Calculated properties

r2SCAN gives Cl substituting for Al at the coincidence interface of NiAl(110) with N-terminated wurtzite AlN(000-1) (most stable site, one solute atom per 0.93 nm², matched at 8:11 surface cells, rotated by 12.4°, AlN strained by 3.7% and -2.7%) (remark: an idealized interface, with no sites tried inside the AlN) a shortest Cl-Ni distance from the solute of 2.23 Å, a shortest Cl-Al distance from the solute of 2.34 Å, a shortest Cl-N distance from the solute of 2.96 Å, a Bader charge of the Cl solute of -0.82 e and a Voronoi volume of the Cl solute of 16.6 Å³.